Computed values

Crystal, System, Method, Remark, Result
wurtzite-type AlN with strontium substituted on 4.17% and hafnium on 4.17% of the cation sites, "fully relaxed, single Al44Sr2Hf2N48 SQS", r²SCAN+rVV10, -, average effective coordination number of Al 4.0; mean bond length around Al 1.899 Å; average effective coordination number of Sr 4.0; mean bond length around Sr 2.352 Å; average effective coordination number of Hf 4.0; mean bond length around Hf 2.040 Å
"layered hexagonal Al0.83Sc0.17N alloyed with Y (8.33% of the cation sublattice), flat layers imposed", "fully relaxed, single Al36Sc8Y4N48 SQS", r²SCAN+rVV10, -, average effective coordination number of Al 4.5; mean bond length around Al 1.972 Å; average effective coordination number of Y 4.9; mean bond length around Y 2.211 Å; average effective coordination number of Sc 4.8; mean bond length around Sc 2.105 Å
"ytterbium-doped AlN, rocksalt phase, doping level 33.3% of cation sites", "fully relaxed, single Al32Yb16N48 SQS", r²SCAN+rVV10, -, average effective coordination number of Al 5.2; mean bond length around Al 2.060 Å; average effective coordination number of Yb 5.7; mean bond length around Yb 2.271 Å; average effective coordination number of N 5.1; mean bond length around N 2.112 Å
h-BN-like bulk AlN (layers kept flat) with 16.7 cat.% In overall and alternating In-containing and In-free basal planes, unstrained Al40In8N48 supercell, r²SCAN+rVV10, -, average effective coordination number of Al 4.4; mean bond length around Al 1.962 Å; average effective coordination number of In 4.8; mean bond length around In 2.115 Å; average effective coordination number of N 4.4; mean bond length around N 1.981 Å
anion-substituted WZ AlN ([As] = 8.33% of anions), unstrained Al48N44As4 supercell, r²SCAN+rVV10, -, average effective coordination number of Al 3.7; mean bond length around Al 1.911 Å; average effective coordination number of N 4.0; mean bond length around N 1.906 Å; average effective coordination number of As 4.4; mean bond length around As 2.328 Å
layered hexagonal (held flat) AlN with Sc on 29.2% of the cation sites, "stress-free, one quasi-random Al34Sc14N48 cell", r²SCAN+rVV10, -, average effective coordination number of Al 4.6; mean bond length around Al 1.971 Å; average effective coordination number of Sc 4.9; mean bond length around Sc 2.106 Å; average effective coordination number of N 4.6; mean bond length around N 2.004 Å
wurtzite Al0.67Sc0.33N containing 8.33 at.% yttrium relative to total cations, "(0001) thin film under +1% biaxial strain, one quasirandom Al28Sc16Y4N48 supercell", r²SCAN+rVV10, -, average effective coordination number of Al 4.0; mean bond length around Al 1.922 Å; average effective coordination number of Sc 4.1; mean bond length around Sc 2.097 Å; average effective coordination number of Y 4.2; mean bond length around Y 2.226 Å
"tetragonal P42/nmc phase of ZrO2 with Al (6.25% of cation sites) and Ge (3.12% of cation sites), charge-balanced by vacancies on 1.56% of the O sublattice", "fully relaxed, single Zr29Al2GeO63 SQS", r²SCAN+rVV10, -, average effective coordination number of Al 4.4; mean bond length around Al 1.829 Å; average effective coordination number of Zr 6.5; mean bond length around Zr 2.143 Å; average effective coordination number of Ge 4.0; mean bond length around Ge 1.780 Å
layered hexagonal (held flat) Al0.67Sc0.33N with La on 2.08% of the cation sites, "stress-free, one quasi-random Al31Sc16LaN48 cell", r²SCAN+rVV10, -, average effective coordination number of Al 4.5; mean bond length around Al 1.979 Å; average effective coordination number of Sc 4.8; mean bond length around Sc 2.114 Å; average effective coordination number of La 4.9; mean bond length around La 2.324 Å
"layered hexagonal AlN alloyed with Lu (8.33% of the cation sublattice), flat layers imposed", "in-plane lattice fixed to that of wurtzite (0001) at +1% biaxial strain, one Al44Lu4N48 special quasirandom structure", r²SCAN+rVV10, -, average effective coordination number of Al 3.7; mean bond length around Al 1.855 Å; average effective coordination number of Lu 4.6; mean bond length around Lu 2.110 Å; average effective coordination number of N 3.6; mean bond length around N 1.864 Å
wurtzite AlN with Mg on 8.33% of the cation sites and Hf on 8.33% of the cation sites, "(0001) film at +3% biaxial strain, one quasi-random Al40Mg4Hf4N48 cell", r²SCAN+rVV10, -, average effective coordination number of Al 3.9; mean bond length around Al 1.921 Å; average effective coordination number of Mg 4.0; mean bond length around Mg 2.089 Å; average effective coordination number of Hf 4.1; mean bond length around Hf 2.066 Å
wurtzite Al0.75Sc0.25N with Hf on 6.25% of the cation sites and compensating vacancies on 2.08% of the cation sites, "(0001) film at -1% biaxial strain, one quasi-random Al32Sc12Hf3N48 cell", r²SCAN+rVV10, -, average effective coordination number of Al 4.0; mean bond length around Al 1.894 Å; average effective coordination number of Sc 4.0; mean bond length around Sc 2.074 Å; average effective coordination number of Hf 4.4; mean bond length around Hf 2.080 Å
titanium-doped wurtzite Al0.67Sc0.33N (12.5% of the cation sites) with 4.17% compensating cation vacancies, "fully relaxed, single Al24Sc16Ti6N48 SQS", r²SCAN+rVV10, -, average effective coordination number of Al 4.0; mean bond length around Al 1.905 Å; average effective coordination number of Sc 4.2; mean bond length around Sc 2.094 Å; average effective coordination number of Ti 4.0; mean bond length around Ti 1.949 Å
zinc blende AlN co-doped with 16.7% Ca and 16.7% Zr on the cation sites, "fully relaxed, single Al32Ca8Zr8N48 SQS", r²SCAN+rVV10, -, average effective coordination number of Al 3.9; mean bond length around Al 1.912 Å; average effective coordination number of Zr 4.0; mean bond length around Zr 2.070 Å; average effective coordination number of Ca 4.0; mean bond length around Ca 2.286 Å
layered hexagonal Al0.67Sc0.33N (layers constrained to be planar) co-doped with 2.08% Mg on the cation sublattice and 2.08% O on the anion sublattice, "fully relaxed, single Al31Sc16MgN47O SQS", r²SCAN+rVV10, -, average effective coordination number of Al 4.6; mean bond length around Al 1.975 Å; average effective coordination number of Sc 4.9; mean bond length around Sc 2.108 Å; average effective coordination number of Mg 4.7; mean bond length around Mg 2.101 Å
wurtzite AlN containing 33.3 at.% scandium relative to total cations, "(0001) thin film under 0% biaxial strain, one quasirandom Al32Sc16N48 supercell", r²SCAN+rVV10, -, average effective coordination number of Al 4.0; mean bond length around Al 1.907 Å; average effective coordination number of Sc 4.0; mean bond length around Sc 2.074 Å; average effective coordination number of N 3.8; mean bond length around N 1.945 Å
wurtzite-type AlN with calcium substituted on 8.33% and hafnium on 8.33% of the cation sites, "fully relaxed, single Al40Ca4Hf4N48 SQS", r²SCAN+rVV10, -, average effective coordination number of Al 3.9; mean bond length around Al 1.901 Å; average effective coordination number of Ca 4.0; mean bond length around Ca 2.249 Å; average effective coordination number of Hf 4.1; mean bond length around Hf 2.051 Å
wurtzite AlN containing 8.33 at.% gadolinium relative to total cations, "fully relaxed, single Al44Gd4N48 SQS", r²SCAN+rVV10, -, average effective coordination number of Al 4.0; mean bond length around Al 1.900 Å; average effective coordination number of Gd 4.1; mean bond length around Gd 2.219 Å; average effective coordination number of N 3.8; mean bond length around N 1.907 Å
wurtzite Al0.67Sc0.33N with Mg on 8.33% of the cation sites and O on 8.33% of the anion sites, "fully relaxed, single Al28Sc16Mg4N44O4 SQS", r²SCAN+rVV10, -, average effective coordination number of Al 4.0; mean bond length around Al 1.905 Å; average effective coordination number of Sc 4.0; mean bond length around Sc 2.074 Å; average effective coordination number of Mg 3.9; mean bond length around Mg 2.048 Å
"Al0.67Sc0.33N with 12.5% cation-site Ge doping compensated by 4.17% cation-site vacancies in the layered-hexagonal (h-BN-type) phase, layers held planar", "fully relaxed, single Al24Sc16Ge6N48 SQS", r²SCAN+rVV10, -, average effective coordination number of Al 4.5; mean bond length around Al 1.971 Å; average effective coordination number of Sc 4.8; mean bond length around Sc 2.107 Å; average effective coordination number of Ge 4.2; mean bond length around Ge 1.925 Å
"layered hexagonal AlN alloyed with Sc (8.33% of the cation sublattice), flat layers imposed", "in-plane lattice fixed to that of wurtzite (0001) at +2% biaxial strain, one Al44Sc4N48 special quasirandom structure", r²SCAN+rVV10, -, average effective coordination number of Al 4.0; mean bond length around Al 1.882 Å; average effective coordination number of Sc 4.6; mean bond length around Sc 2.045 Å; average effective coordination number of N 4.0; mean bond length around N 1.891 Å
non-polar orthorhombic HfO2 (space group Pbcn) doped with 6.25 cat.% Al and charge-balanced by oxygen vacancies on 1.56% of oxygen sites, "in-plane lattice fixed to the polar phase's (111) plane at +1% biaxial strain, most stable orientation of this phase, one Hf30Al2O63 special quasirandom structure", r²SCAN+rVV10, -, average effective coordination number of Al 5.4; mean bond length around Al 1.903 Å; average effective coordination number of Hf 5.8; mean bond length around Hf 2.087 Å; average effective coordination number of O 2.9; mean bond length around O 2.073 Å
wurtzite Al0.67Sc0.33N with Si on 12.5% of the cation sites and compensating vacancies on 4.17% of the cation sites, "stress-free, one quasi-random Al24Sc16Si6N48 cell", r²SCAN+rVV10, -, average effective coordination number of Al 3.9; mean bond length around Al 1.901 Å; average effective coordination number of Sc 4.0; mean bond length around Sc 2.076 Å; average effective coordination number of Si 3.9; mean bond length around Si 1.769 Å
wurtzite-type AlN with zinc substituted on 37.5% and molybdenum on 12.5% of the cation sites, "fully relaxed, single Al24Zn18Mo6N48 SQS", r²SCAN+rVV10, only r2SCAN+rVV10 found the lowest electronic state; an electronic state is unsure, average effective coordination number of Al 3.9; mean bond length around Al 1.885 Å; average effective coordination number of Zn 3.6; mean bond length around Zn 2.008 Å; average effective coordination number of Mo 3.8; mean bond length around Mo 1.873 Å